DFT results

Hf₄SnC₂Bi (#187), aluminum incorporated on the tin sublattice, site fraction 1/4 / DFT (LDA) (remark: doubtful: it includes the strain energy of another functional's geometry) / ΔE_sub 0.40 eV
Hf3VZn8 (Cm) / DFT-PBEsol / a-axis lattice constant 8.749 angstrom / lattice parameter b 5.051 angstrom / lattice constant c 8.767 angstrom
cubic FeBaO₃ (#221), indium incorporated on the iron sublattice, site fraction 1/8 / r²SCAN+rVV10 / density of states within about 0.4 eV of the Fermi energy 0.127 states/eV per atom / spin polarization around the Fermi energy 39.87 % / total spin moment per cell 26.91 μ_B / largest on-site spin moment 3.392 μ_B
NaFrTe (#129) / hybrid DFT (HSE06) / theoretical E_gap 2.41 eV
AlTl₂NaF₆ (#225), (1 1 0) slab, 11.7 Å thick film / hybrid DFT (HSE06) / mean nearest-neighbor separation 2.062 angstrom / slab thickness between the outermost nuclei 11.21 angstrom / minimum distance between any two atoms 1.790 angstrom
KIBr₂ (#166), tellurium incorporated on the bromine sublattice, site fraction 1/14 / DFT (LDA) (remark: doubtful) / theoretical widest DOS gap near the Fermi level EF 0.655 eV
A15 PtV₃ (#223), lead incorporated on the vanadium sublattice, site fraction 1/24 / hybrid DFT (HSE06) (remark: doubtful: the cell isn't fully relaxed) / density of states within about 0.4 eV of the Fermi energy 0.675 states/eV per atom
Pt₂YCa (#123), (1 1 0) slab, 7.3 Å thick film / r²SCAN+SOC / work function φ 3.34 eV
Ru₂LaSrGe₂ (#99), hafnium incorporated on the lanthanum sublattice, site fraction 1/4 / HSEsol / density of states within about 0.4 eV of the Fermi energy 0.500 states/eV per atom
CaBe2N2 (I4/mcm), (100) surface, 5.5 Å film / r²SCAN+D4 / ionization potential (IP) 4.82 eV
ZrRuRhGa (F-43m), (110) surface, 11.0 Å film / r²SCAN+SOC / density of states within about 0.2 eV of the Fermi energy 0.462 states/eV per atom
TiZr₂SiO₈ (#6) / mBEEF / hole conductivity effective mass (directional harmonic mean) 1.624 m0
Nb₂TaTiN₄ (#99), neutral niobium antisite on the titanium site, 32-atom cell, μi = μi(pure element) / DFT-PBEsol / defect formation energy 1.34 eV
In2GeSTe2 (P3m1), (11-20) surface, 4.1 Å film / DFT (r2SCAN) / γ_surf 0.10 J/m²
Ga₂ZnBa₈ (#2), neutral hydrogen interstitial defect, cell size N_atoms = 33 / optPBE-vdW / density of states within about 0.4 eV of the Fermi energy 1.036 states/eV per atom
YTiGe (I4/mmm), (100) surface, 4.0 Å film / hybrid DFT (HSE06) / theoretical E_gap 0.00 eV
MgGeSbAs (I212121) / PET-OMat-S+D3(BJ) (machine-learned potential) / S-wave velocity of the polycrystalline material 2.095 km s⁻¹ / Debye temperature derived from elastic moduli 231.1 K
Bi₃TaLi₁₂O₁₆ (#160) / hybrid DFT (HSE06) / V/N 9.9 Å³/atom
stannite copper cadmium tin selenide, silicon incorporated on the tin sublattice, 20% Si-doped / DFT (r2SCAN) / theoretical ε(lowest unoccupied) − ε(highest occupied) 0.077 eV
Ga₅P₃As₂ (#44), (1 0 0) slab, 5.9 Å thick film / hybrid DFT (HSE06) / mean nearest-neighbor separation 2.363 angstrom / slab thickness between the outermost nuclei 4.498 angstrom / minimum distance between any two atoms 2.326 angstrom
Ta₂HfN (#129), tin incorporated on the hafnium sublattice, site fraction 1/8 / hybrid DFT (HSE06) / ΔE_sub 5.45 eV
MgSrBa₂Si₂ (#26) / DFT (r2SCAN) / average distance from Mg to its 4 nearest neighbors 3.017 angstrom
Ge₂Si (#25), neutral vacant silicon site (site 3 of 4), cell size N_atoms = 48 / DFT (r2SCAN) / theoretical ε(lowest unoccupied) − ε(highest occupied) 0.000 eV
ReIn₆O₁₂ (#148), neutral hydrogen interstitial defect, cell size N_atoms = 38 / revM06 (remark: doubtful) / theoretical widest DOS gap near the Fermi level EF 3.687 eV